First-principles data

Within DD-RSH-CAM, Sc on Si's site in 4H-SiC [P63mc] (on the 2a site with 4 C neighbours at a mean 1.88 Å) (remark: a lower state may be missing; this method missed its lab check on levels) is found to have a zero phonon line (electron capture at charge 0) of 2.73 eV, a relaxation energy (electron capture at charge 0) of 0.45 eV, a mean phonon energy (electron capture at charge 0) of 79 meV, a lower bound on the Huang Rhys factor (electron capture at charge 0) of 5.7, a classical barrier to nonradiative capture (electron capture at charge 0) of 2.85 eV and an emission peak if radiative (electron capture at charge 0) of 2.28 eV.
Within DD-RSH-CAM, the Pd_W defect in 2H-tungsten diselenide is found to have a zero phonon line (electron capture at charge 0) of 0.77 eV, a relaxation energy (electron capture at charge 0) of 0.06 eV, an emission peak if radiative (electron capture at charge 0) of 0.70 eV and an emission width at 300 K (electron capture at charge 0) of 0.13 eV.
Within r²SCAN with HSE06 band edges + a polaron self-interaction correction, the In_Ge defect in rutile germanium dioxide (remark: this method missed its lab check on levels) is found to have a zero phonon line (electron capture at charge 0) of 3.09 eV, a relaxation energy (electron capture at charge 0) of 1.05 eV, a mean phonon energy (electron capture at charge 0) of 64 meV, a lower bound on the Huang Rhys factor (electron capture at charge 0) of 16.4, a classical barrier to nonradiative capture (electron capture at charge 0) of 0.99 eV and an emission width at 300 K (electron capture at charge 0) of 0.66 eV.
The Zn_i defect in rhombohedral aluminum fluoride was studied in r²SCAN with HSE06 band edges (remark: a lower state may be missing; an unsure finite-size correction), where its zero phonon line (hole capture at charge +1) equals 6.38 eV, its relaxation energy (hole capture at charge +1) equals 2.00 eV, its mean phonon energy (hole capture at charge +1) equals 59 meV, its lower bound on the Huang Rhys factor (hole capture at charge +1) equals 34.1, its classical barrier to nonradiative capture (hole capture at charge +1) equals 2.40 eV and its emission width at 300 K (hole capture at charge +1) equals 0.89 eV.
Within r²SCAN with HSE06 band edges, the Cu_i defect in zirconia [Pca2_1] (remark: a lower state may be missing; the carriers may be the host's own) is found to have a zero phonon line (electron capture at charge +2) of 3.48 eV, a relaxation energy (electron capture at charge +2) of 1.12 eV, a mean phonon energy (electron capture at charge +2) of 64 meV, a lower bound on the Huang Rhys factor (electron capture at charge +2) of 17.5, a classical barrier to nonradiative capture (electron capture at charge +2) of 1.24 eV and an emission width at 300 K (electron capture at charge +2) of 0.69 eV.
The Ru_i defect in zinc-blende Ge0.5Si0.5 was studied in r²SCAN with HSE06 band edges (remark: a lower state may be missing), where its zero phonon line (electron capture at charge +1) equals 0.94 eV, its relaxation energy (electron capture at charge +1) equals 0.06 eV and its emission width at 300 K (electron capture at charge +1) equals 0.14 eV.
The Cu_i defect in rhombohedral barium titanate was studied in r²SCAN with HSE06 band edges (remark: a lower state may be missing), where its zero phonon line (electron capture at charge +3) equals 2.56 eV, its relaxation energy (electron capture at charge +3) equals 0.78 eV, its mean phonon energy (electron capture at charge +3) equals 73 meV, its lower bound on the Huang Rhys factor (electron capture at charge +3) equals 10.7, its classical barrier to nonradiative capture (electron capture at charge +3) equals 1.01 eV and its emission width at 300 K (electron capture at charge +3) equals 0.60 eV.
Sn on Mo's site in 3R-MoS2 [R3m] was studied in r²SCAN+rVV10 with HSE06 band edges, where its zero phonon line (hole capture at charge -2) equals 0.92 eV, its relaxation energy (hole capture at charge -2) equals 0.03 eV and its emission width at 300 K (hole capture at charge -2) equals 0.09 eV.
The H_i defect in cuprous oxide [Pn-3m] was studied in r²SCAN with HSE06 band edges, where its zero phonon line (electron capture at charge +1) equals 1.15 eV, its relaxation energy (electron capture at charge +1) equals 0.08 eV and its emission width at 300 K (electron capture at charge +1) equals 0.15 eV.
Within r²SCAN with HSE06 band edges, Cu on Ga's site in beta-Ga2O3 [C2/m] (on the 4i site with 6 O neighbours at a mean 2.00 Å) (remark: this method missed its lab check on levels) is found to have a zero phonon line (hole capture at charge -1) of 2.65 eV, a relaxation energy (hole capture at charge -1) of 0.83 eV, a mean phonon energy (hole capture at charge -1) of 56 meV, a lower bound on the Huang Rhys factor (hole capture at charge -1) of 14.7, a classical barrier to nonradiative capture (hole capture at charge -1) of 1.01 eV and an emission width at 300 K (hole capture at charge -1) of 0.57 eV.
Within r²SCAN with HSE06 band edges + a polaron self-interaction correction, B on Li's site in ferroelectric LiNbO3 [R3c] is found to have a zero phonon line (hole capture at charge +1) of 4.15 eV, a relaxation energy (hole capture at charge +1) of 0.77 eV, a mean phonon energy (hole capture at charge +1) of 90 meV, a lower bound on the Huang Rhys factor (hole capture at charge +1) of 8.5, a classical barrier to nonradiative capture (hole capture at charge +1) of 3.69 eV and an emission width at 300 K (hole capture at charge +1) of 0.64 eV.
Within hybrid DFT (HSE06), the As_i defect in boron nitride [F-43m] (remark: a lower state may be missing; not converged with the cell's size; the guest may have taken a host atom's site; this method missed its lab check on levels) is found to have a zero phonon line (electron capture at charge +1) of 3.02 eV and a relaxation energy (electron capture at charge +1) of 2.28 eV.
The Ge_Mg defect in rutile magnesium fluoride [P4_2/mnm] was studied in r²SCAN with HSE06 band edges (remark: an unsure finite-size correction), where its zero phonon line (electron capture at charge +2) equals 4.94 eV, its relaxation energy (electron capture at charge +2) equals 2.94 eV, its mean phonon energy (electron capture at charge +2) equals 65 meV, its lower bound on the Huang Rhys factor (electron capture at charge +2) equals 45.4, its classical barrier to nonradiative capture (electron capture at charge +2) equals 0.34 eV and its emission width at 300 K (electron capture at charge +2) equals 1.11 eV.
Within r²SCAN with HSE06 band edges, the Al_i defect in disilicon dinitride oxide [Cmc2_1] (remark: a lower state may be missing; the guest may have taken a host atom's site) is found to have a zero phonon line (hole capture at charge 0) of 3.77 eV, a relaxation energy (hole capture at charge 0) of 1.35 eV and an emission width at 300 K (hole capture at charge 0) of 0.72 eV.
Within r²SCAN with HSE06 band edges, the Ag_i defect in m-hafnium oxide (remark: a lower state may be missing; the carriers may be the host's own) is found to have a zero phonon line (electron capture at charge +2) of 4.08 eV, a relaxation energy (electron capture at charge +2) of 1.33 eV, a mean phonon energy (electron capture at charge +2) of 56 meV, a classical barrier to nonradiative capture (electron capture at charge +2) of 1.42 eV and an emission width at 300 K (electron capture at charge +2) of 0.72 eV.
Within r²SCAN with HSE06 band edges + a polaron self-interaction correction, Ta on Ti's site in rutile TiO2 [P42/mnm] (remark: this method missed its lab check on levels) is found to have a zero phonon line (hole capture at charge 0) of 3.21 eV, a relaxation energy (hole capture at charge 0) of 0.64 eV, a mean phonon energy (hole capture at charge 0) of 83 meV, a lower bound on the Huang Rhys factor (hole capture at charge 0) of 7.7, a classical barrier to nonradiative capture (hole capture at charge 0) of 2.60 eV and an emission width at 300 K (hole capture at charge 0) of 0.56 eV.
The F_As defect in ordered In0.75Al0.25As [P-43m] (ordered phase of the alloy) was studied in r²SCAN+rVV10 with HSE06 band edges, where its zero phonon line (hole capture at charge +1) equals 0.63 eV, its relaxation energy (hole capture at charge +1) equals 0.80 eV, its mean phonon energy (hole capture at charge +1) equals 11 meV, its lower bound on the Huang Rhys factor (hole capture at charge +1) equals 72.9 and its classical barrier to nonradiative capture (hole capture at charge +1) equals 0.01 eV.
Within hybrid DFT (HSE06), interstitial As in ScAl7N8 [Cm] (an ordered alloy) (remark: a lower state may be missing; this method missed its lab check on levels) is found to have a zero phonon line (electron capture at charge +1) of 3.15 eV, a relaxation energy (electron capture at charge +1) of 0.71 eV, a mean phonon energy (electron capture at charge +1) of 83 meV, a lower bound on the Huang Rhys factor (electron capture at charge +1) of 8.5, a classical barrier to nonradiative capture (electron capture at charge +1) of 2.11 eV and an emission peak if radiative (electron capture at charge +1) of 2.45 eV.
Interstitial Ta in 2H-MoSe2 [P63/mmc] was studied in r²SCAN+rVV10 with HSE06 band edges (remark: a lower state may be missing), where its zero phonon line (hole capture at charge -1) equals 0.78 eV.
The W_i defect in wurtzite cadmium selenide [P6_3mc] was studied in DD-RSH-CAM (remark: a lower state may be missing; this method missed its lab check on levels), where its zero phonon line (hole capture at charge +2) equals 1.72 eV, its relaxation energy (hole capture at charge +2) equals 0.63 eV, its mean phonon energy (hole capture at charge +2) equals 15 meV, its lower bound on the Huang Rhys factor (hole capture at charge +2) equals 40.9, its classical barrier to nonradiative capture (hole capture at charge +2) equals 0.47 eV and its emission peak if radiative (hole capture at charge +2) equals 1.09 eV.
Within DD-RSH-CAM, the N_O defect in indium gallium zinc oxide [R3m] (Wyckoff 3a site, 3-fold coordinated by Ga, mean neighbour distance 1.91 Å) (remark: this method missed its lab check on levels) is found to have a zero phonon line (hole capture at charge -1) of 3.58 eV, a relaxation energy (hole capture at charge -1) of 1.08 eV, a mean phonon energy (hole capture at charge -1) of 55 meV, a lower bound on the Huang Rhys factor (hole capture at charge -1) of 19.6, a classical barrier to nonradiative capture (hole capture at charge -1) of 1.44 eV and an emission peak if radiative (hole capture at charge -1) of 2.50 eV.
The Au_Mg defect in rock-salt magnesium oxide was studied in DD-RSH-CAM (remark: this method missed its lab check on levels), where its zero phonon line (hole capture at charge -1) equals 4.65 eV, its relaxation energy (hole capture at charge -1) equals 1.46 eV, its mean phonon energy (hole capture at charge -1) equals 72 meV, its lower bound on the Huang Rhys factor (hole capture at charge -1) equals 20.3, its classical barrier to nonradiative capture (hole capture at charge -1) equals 1.74 eV and its emission peak if radiative (hole capture at charge -1) equals 3.19 eV.
Within DD-RSH-CAM, the Ta_Hf defect in ordered Hf0.5Zr0.5O2 [P2_1] (ordered phase of the alloy) (remark: this method missed its lab check on levels) is found to have a zero phonon line (hole capture at charge 0) of 5.29 eV, a relaxation energy (hole capture at charge 0) of 0.98 eV, a mean phonon energy (hole capture at charge 0) of 79 meV, a lower bound on the Huang Rhys factor (hole capture at charge 0) of 12.5, a classical barrier to nonradiative capture (hole capture at charge 0) of 4.73 eV and an emission peak if radiative (hole capture at charge 0) of 4.31 eV.
Within hybrid DFT (HSE06), the P_C defect in cubic diamond (carbon) (remark: this method missed its lab check on levels) is found to have a zero phonon line (hole capture at charge 0) of 4.66 eV, a relaxation energy (hole capture at charge 0) of 0.09 eV, a mean phonon energy (hole capture at charge 0) of 107 meV, a lower bound on the Huang Rhys factor (hole capture at charge 0) of 0.9, a classical barrier to nonradiative capture (hole capture at charge 0) of 55.60 eV and an emission peak if radiative (hole capture at charge 0) of 4.57 eV.
The P_N defect in ordered In0.125Al0.875N [Cm] (ordered alloy, Wyckoff position 2a, coordinated by 4 Al at an average distance of 1.94 Å) was studied in hybrid DFT (HSE06), where its zero phonon line (electron capture at charge +1) equals 3.75 eV, its relaxation energy (electron capture at charge +1) equals 0.85 eV, its mean phonon energy (electron capture at charge +1) equals 61 meV, its lower bound on the Huang Rhys factor (electron capture at charge +1) equals 13.9, its classical barrier to nonradiative capture (electron capture at charge +1) equals 2.45 eV and its emission peak if radiative (electron capture at charge +1) equals 2.89 eV.
Within DD-RSH-CAM, the Nb_Ge defect in germanium-I (remark: an unsure finite-size correction; a charge may not be stable; this method missed its lab check on levels) is found to have a zero phonon line (hole capture at charge -1) of 0.37 eV.
Interstitial Al in cubic Y2O3 [Ia-3] was studied in DD-RSH-CAM (remark: a lower state may be missing; this method missed its lab check on levels), where its zero phonon line (hole capture at charge +2) equals 5.28 eV, its relaxation energy (hole capture at charge +2) equals 1.13 eV, its mean phonon energy (hole capture at charge +2) equals 54 meV, its lower bound on the Huang Rhys factor (hole capture at charge +2) equals 21.1, its classical barrier to nonradiative capture (hole capture at charge +2) equals 3.82 eV and its emission peak if radiative (hole capture at charge +2) equals 4.15 eV.
Within hybrid DFT (HSE06), Cd on Ga's site in wurtzite GaN [P63mc] (remark: may be too deep; not checked against measurements) is found to have a zero phonon line (electron capture at charge 0) of 2.71 eV, a relaxation energy (electron capture at charge 0) of 0.37 eV, a mean phonon energy (electron capture at charge 0) of 61 meV, a lower bound on the Huang Rhys factor (electron capture at charge 0) of 6.0, a classical barrier to nonradiative capture (electron capture at charge 0) of 3.74 eV and an emission peak if radiative (electron capture at charge 0) of 2.34 eV.
Within r²SCAN+rVV10 with HSE06 band edges, the Nb_In defect in zinc-blende indium phosphide is found to have a zero phonon line (electron capture at charge +1) of 0.76 eV, a relaxation energy (electron capture at charge +1) of 0.15 eV, a mean phonon energy (electron capture at charge +1) of 28 meV, a lower bound on the Huang Rhys factor (electron capture at charge +1) of 5.2, a classical barrier to nonradiative capture (electron capture at charge +1) of 0.63 eV and an emission width at 300 K (electron capture at charge +1) of 0.22 eV.
Within DD-RSH-CAM, Te on Si's site in diamond cubic Si [Fd-3m] (remark: a less sure level) is found to have a zero phonon line (hole capture at charge +1) of 0.62 eV, a relaxation energy (hole capture at charge +1) of 0.08 eV, an emission peak if radiative (hole capture at charge +1) of 0.54 eV and an emission width at 300 K (hole capture at charge +1) of 0.15 eV.
The Rh_La defect in A-lanthanum oxide was studied in r²SCAN with HSE06 band edges, where its zero phonon line (hole capture at charge -2) equals 2.91 eV, its relaxation energy (hole capture at charge -2) equals 0.93 eV, its mean phonon energy (hole capture at charge -2) equals 55 meV, its lower bound on the Huang Rhys factor (hole capture at charge -2) equals 16.7, its classical barrier to nonradiative capture (hole capture at charge -2) equals 1.06 eV and its emission width at 300 K (hole capture at charge -2) equals 0.60 eV.
Within r²SCAN with HSE06 band edges, the Si_i defect in cubic gallium arsenide (remark: a lower state may be missing; the guest may have taken a host atom's site) is found to have a zero phonon line (hole capture at charge 0) of 0.71 eV and a relaxation energy (hole capture at charge 0) of 0.69 eV.